DFT results

Task: estimate the DFT-PBEsol result for Ta3Au (P4/mmm).
Answer: elastic Debye temperature 242.9 K

Task: estimate the DFT (r2SCAN) result for wurtzite MgSe (P63mc).
Answer: lowest optical phonon at the zone centre (negative if imaginary) 60.29 cm⁻¹

Q: What does rMS-RPBEl give for ScInAl2O6 (P-3m1)?
A: The formation energy is -2.6 eV/atom.

Task: estimate the DFT (r2SCAN) result for Ca2ScS3 (P-3m1).
Answer: bulk modulus 74 GPa

Task: estimate the PET-OMat-S (machine-learned potential) result for CrB-type NbB (under biaxial strain of +4.5% in the (010) plane).
Answer: energy relative to the unstrained cell 75.13 meV/atom and mean in-plane stress, positive in tension 21.67 GPa

Q: What does vdW-DF-cx give for Ba3SrTa2O9 (P-3m1) (under biaxial strain of -2% in the (0001) plane)?
A: The calculated band gap is 3.4 eV.

Q: What does DFT (r2SCAN) give for In4GaP4Sb (Imm2)?
A: The lattice constant a is 4.196 Å, the lattice constant b is 4.198 Å, the lattice constant c is 29.82 Å, the density is 4.897 g/cm³ and the mean distance to the nearest neighbour is 2.546 Å.

Task: estimate the mBEEF result for Na2BaSiTe4 (I-42m).
Answer: calculated smallest direct gap 1.779 eV

Task: estimate the DFT-PBEsol result for CoCuAl2 (Cmme).
Answer: formation energy -0.4 eV/atom

Task: estimate the DFT (r2SCAN) result for AlIn2N3 (Imm2).
Answer: shear modulus (Hill average) 75.28 GPa, Young's modulus (Hill average) 195.3 GPa, Poisson's ratio (Hill average) 0.297, Vickers hardness (empirical estimate) 11.37 GPa and longitudinal speed of sound in a polycrystal 6.571 km/s

Task: estimate the revTPSS result for Sc4AsN3 (Pm-3m) (remark: doubtful: it includes the strain energy of another functional's geometry).
Answer: energy of mixing from ScN and ScAs in the Fm-3m structure 477.4 meV/atom

Q: What does hybrid DFT (HSE06) give for AgMg2GaO4 (I-42m) (+2.25% shear deformation between [001] and [100])?
A: The mean distance to the nearest neighbour is 1.943 Å, the shortest distance from O to its first shell of neighbours is 1.849 Å and the longest distance from O to its first shell of neighbours is 2.000 Å.

Q: What does DFT-PBEsol give for ZnNbF6 (P312) (P = 15 GPa)?
A: The lowest optical phonon at the zone centre (negative if imaginary) is 105.3 cm⁻¹.

Q: What does DFT (r2SCAN) give for Hf3Ru2Pt (P4/mmm)?
A: The density is 14.91 g/cm³, the mean distance to the nearest neighbour is 2.809 Å, the lattice constant a is 3.217 Å, the lattice constant c is 10.04 Å and the mean distance from the Pt site to its 8 nearest neighbours is 2.873 Å.

Task: estimate the PET-MAD-S 1.6 (machine-learned potential) result for Al5Sb3Se3 (Pmm2).
Answer: lowest optical phonon at the zone centre (negative if imaginary) 42.08 cm⁻¹, mean lattice thermal conductivity at 300 K 9.498 W/(m K) and mean lattice thermal conductivity at 300 K with a single isotope of each element 9.841 W/(m K)

Q: What does hybrid DFT (HSE06) give for Au2In (Fd-3m)?
A: The formation energy is -0.1 eV/atom.